Calculated properties

Q: What does HSE06+SOC give for holes in the valence band of Li3AlN2 (lithium aluminum nitride) (Ia-3)?
A: The S (900 K, doping 1e+18 cm⁻³) is 833 μV K⁻¹, the S (900 K, doping 1e+19 cm⁻³) is 634 μV K⁻¹, the S (900 K, doping 1e+20 cm⁻³) is 436 μV K⁻¹ and the S (900 K, doping 1e+21 cm⁻³) is 238 μV K⁻¹.

Q: What does HSE06+SOC give for holes in the valence band of rock-salt cadmium(II) oxide?
A: The S (900 K, doping 1e+18 cm⁻³) is 224 μV K⁻¹, the S (900 K, doping 1e+19 cm⁻³) is 665 μV K⁻¹, the S (900 K, doping 1e+20 cm⁻³) is 484 μV K⁻¹ and the S (900 K, doping 1e+21 cm⁻³) is 286 μV K⁻¹.

Q: What does HSE06+SOC give for holes in the valence band of CsCl-type cesium auride?
A: The S (900 K, doping 1e+18 cm⁻³) is 422 μV K⁻¹, the S (900 K, doping 1e+19 cm⁻³) is 233 μV K⁻¹ and the S (900 K, doping 1e+20 cm⁻³) is 89 μV K⁻¹.

Task: estimate the HSE06+SOC result for holes in the valence band of YNbO4 (yttrium niobate) (P2/c).
Answer: S (900 K, doping 1e+18 cm⁻³) 793 μV K⁻¹, S (900 K, doping 1e+19 cm⁻³) 595 μV K⁻¹, S (900 K, doping 1e+20 cm⁻³) 399 μV K⁻¹ and S (900 K, doping 1e+21 cm⁻³) 222 μV K⁻¹

Q: What does HSE06+SOC give for CB electrons in BaUSi2O8 (Cmcm) (remark: The electrons are so heavy that they may hop rather than move in bands, which the calculation assumes)?
A: The S (900 K, doping 1e+18 cm⁻³) is -916 μV K⁻¹, the S (900 K, doping 1e+19 cm⁻³) is -718 μV K⁻¹, the S (900 K, doping 1e+20 cm⁻³) is -520 μV K⁻¹ and the S (900 K, doping 1e+21 cm⁻³) is -323 μV K⁻¹.

Task: estimate the r2SCAN+SOC result for holes in the valence band of CaHPO4 (calcium hydrogen phosphate) (P1) (remark: The holes are so heavy that they may hop rather than move in bands, which the calculation assumes).
Answer: S (900 K, doping 1e+18 cm⁻³) 820 μV K⁻¹, S (900 K, doping 1e+19 cm⁻³) 622 μV K⁻¹, S (900 K, doping 1e+20 cm⁻³) 423 μV K⁻¹ and S (900 K, doping 1e+21 cm⁻³) 225 μV K⁻¹

Q: What does HSE06+SOC give for holes in the valence band of AgZnInTe3 (Cm)?
A: The S (900 K, doping 1e+18 cm⁻³) is 577 μV K⁻¹, the S (900 K, doping 1e+19 cm⁻³) is 406 μV K⁻¹, the S (900 K, doping 1e+20 cm⁻³) is 224 μV K⁻¹ and the S (900 K, doping 1e+21 cm⁻³) is 77 μV K⁻¹.

Q: What does r2SCAN+SOC give for holes in the valence band of AgAl3As2Se2 (P-4m2)?
A: The S (900 K, doping 1e+18 cm⁻³) is 756 μV K⁻¹, the S (900 K, doping 1e+19 cm⁻³) is 558 μV K⁻¹, the S (900 K, doping 1e+20 cm⁻³) is 361 μV K⁻¹ and the S (900 K, doping 1e+21 cm⁻³) is 168 μV K⁻¹.

Q: What does r2SCAN+SOC give for CB electrons in double perovskite NaLa2TaO6?
A: The S (900 K, doping 1e+18 cm⁻³) is -795 μV K⁻¹, the S (900 K, doping 1e+19 cm⁻³) is -597 μV K⁻¹, the S (900 K, doping 1e+20 cm⁻³) is -398 μV K⁻¹ and the S (900 K, doping 1e+21 cm⁻³) is -200 μV K⁻¹.

Q: What does r2SCAN+SOC give for holes in the valence band of Mg5Se4S (Immm)?
A: The S (900 K, doping 1e+18 cm⁻³) is 689 μV K⁻¹, the S (900 K, doping 1e+19 cm⁻³) is 491 μV K⁻¹, the S (900 K, doping 1e+20 cm⁻³) is 299 μV K⁻¹ and the S (900 K, doping 1e+21 cm⁻³) is 145 μV K⁻¹.

Q: What does HSE06+SOC give for holes in the valence band of Ba2MgAs2 (Cmc21)?
A: The S (900 K, doping 1e+18 cm⁻³) is 644 μV K⁻¹, the S (900 K, doping 1e+19 cm⁻³) is 447 μV K⁻¹, the S (900 K, doping 1e+20 cm⁻³) is 259 μV K⁻¹ and the S (900 K, doping 1e+21 cm⁻³) is 105 μV K⁻¹.

Q: What does r2SCAN+SOC give for holes in Sr3Al2As4 (C2/c)?
A: The S (900 K, doping 1e+18 cm⁻³) is 560 μV K⁻¹, the S (900 K, doping 1e+19 cm⁻³) is 363 μV K⁻¹, the S (900 K, doping 1e+20 cm⁻³) is 181 μV K⁻¹ and the S (900 K, doping 1e+21 cm⁻³) is 59 μV K⁻¹.